Computed values

We ran DFT-r2SCAN on N at an interstitial site paired with N at an interstitial site in c-Si (charge 0, C2h symmetry, local vibrational mode: the 5th highest of 8, mostly of atoms other than the defect's N and N) and found that its maximum kinetic energy distribution (KED) fraction among the 4 silicon atoms 1.73 Å from the defect's nitrogen is 0.39, its 2nd largest fractional contribution to the mode kinetic energy among the 4 Si neighbours 1.73 Å away from the N of the defect is 0.39, its 3rd highest kinetic energy distribution (KED) fraction among the 4 silicon atoms 1.73 Å from the defect's nitrogen is 0.04, its kinetic energy fraction of the mode localized on the 4th largest contributor of the 4 Si neighbors at 1.73 Å from the defect N is 0.04, its mode kinetic energy fraction on one of the two defect N atoms is 0.03 and its fractional contribution to the mode's kinetic energy from the defect's other nitrogen atom is 0.03.

We ran ωB97M-V//r²SCAN+rVV10 on InCl₃/hydroxylated m-HfO₂(1̄11), OH density 2.3 nm⁻² terminal and 2.3 nm⁻² bridging (associative (non-dissociative) adsorption at 0.76 nm⁻²) (remark: not checked against measurements; counts from the monomer, though the vapour can be largely dimers) and found that its adsorption energy E_ads (negative = exothermic) is -2.91 eV.

We ran DFT (LDA) on polar orthorhombic HfO₂ (space group 29) with a cation-site Ti fraction of 6.25% (lattice-matched to the polar phase's (111) plane under +3% biaxial strain, own minimum-energy orientation, cation disorder from a single Hf₃₀Ti₂O₆₄ SQS) (remark: not checked against measurements) and found that its computed energy gap (counting any defect levels) is 2.97 eV.

We ran r²SCAN + defect scattering theory on off-center substitutional C at the Al site in CuAl₂ (I4/mcm, tetragonal) (remark: not checked against measurements) and found that its Δρ0,avg/c in the dilute limit is 10.9 μΩ cm per at.%, its Δρ0,a/c in the dilute limit is 11.0 μΩ cm per at.% and its c-axis residual resistivity per atomic percent in the dilute limit is 10.8 μΩ cm per at.%.

When the gas-phase dissociative ionization e⁻ + SnH3(OMe) → SnH2(OMe)⁺ + H + 2 e⁻ is calculated with CCSD(T)//ωB97X-D3(BJ) (remark: not checked against measurements), the thermochemical onset at 0 K is 10.45 eV.

We ran DFT-PBEsol on GaN (wurtzite), Mg content 8.33% and Zr content 8.33% of cation sites (unstressed, one Ga₄₀Mg₄Zr₄N₄₈ SQS, +P to −P along the lowest unconstrained path located, 48 f.u. switched) (remark: not checked against measurements) and found that its polarisation switching barrier is 96.0 meV per formula unit.

When a surface Ga atom (bonded to 5 O; 2.7 Å below the adsorbate-free surface's top heavy atom) beside intact adsorbed AlCl3 on amorphous InGaZnO₄ surface with OH at an areal density of 6.9 nm⁻² (adsorbed at a surface density of 0.86 × 10¹⁴ per cm²) is calculated with HSE06 ΔSCF on r²SCAN+rVV10 geometries (remark: its lab check passed, but had no case like this; one small patch, and a learned potential made the glass; the surface is metastable, as it has a lower form; a bond of the surface opens), the gallium 2p3/2 core-electron binding energy shift (ΔCEBE) from the same level in the substrate is 0.60 eV.

We ran r²SCAN+rVV10 on the clean NiAl(110) surface after uptake of 4.3 F atoms/nm² (periodic surface cell, 0.92 nm² in area) (remark: a rebuilt layer, which a real surface needn't reach) and found that its back-bond scission count per cell is 7.

When F-43m SiGe with [P_Ge] = 1.5×10²¹ cm⁻³ (6.25% of Ge sites) (ordered alloy phase, periodic dopants in the neutral charge state, undoped r2SCAN lattice vectors, spin-orbit effects omitted) is calculated with TASK on r²SCAN geometries (remark: not checked against measurements), the EF − EC (rigid-band approximation, undoped host at the same electron concentration) is 0.369 eV and the rigid-band density of states at the Fermi level of the undoped host at the same electron concentration is 6.4e+21 per eV per cm³.

When a C-for-La substitution in hexagonal La₂O₃ (charge +3, spin 1, about C1 symmetry, nucleus: O with 5 La at 2.58 to 2.81 Å and 3 O at 2.73 to 2.92 Å, 4.26 Å from the atom with the most spin) is calculated with r²SCAN on HSE06 geometries (remark: a lower, rearranged state exists; not fully relaxed), the oxygen-17 quadrupole coupling constant (QCC) is -14.3 MHz and the site spin magnetisation (Voronoi-cell integration) is 0.824 electrons.

When the HF-assisted hydrolysis of the Si–Cl bond in SiCl(OH)₂-Cl in aqueous solution (3 additional explicit water molecules, 1 M etchant, associative mechanism) is calculated with r²SCAN-D4/SMD//B3LYP-D4 (remark: this method missed its lab check), the Δ‡G at 25 °C (greatest increase from the reactants or any preceding local minimum) is 46.5 kJ/mol and the log10 of the Eyring rate constant per bond (s⁻¹) at 25 °C and 1 M etchant is 4.6.

When a Zn atom (neighbours O at 1.95, 1.98 and 2.08 Å; nearest metal Zn at 2.77 Å; 1.77 Å from the defect) with the most spin in its sphere at an O vacancy (charge +1; the missing O was bonded to 1 In, 1 Ga and 2 Zn; nearest metals Zn at 1.8 Å, Zn at 1.8 Å, In at 2.6 Å, Ga at 2.9 Å and Zn at 3.5 Å) in amorphous indium gallium zinc oxide with an atomic ratio of In:Ga:Zn = 5:1:6 is calculated with DFT-r2SCAN (remark: not checked against measurements; a learned potential made the glass; it may ionize in a larger cell; the isotropic part lacks core polarization; this form is never the stable one in HSE06), the zinc-67 isotropic hyperfine constant is 257 MHz, the ⁶⁷Zn HFC tensor principal value of least magnitude is 247 MHz, the ⁶⁷Zn HFC tensor principal value of intermediate magnitude is 250 MHz and the ⁶⁷Zn hyperfine coupling Azz (largest-magnitude principal value) is 274 MHz.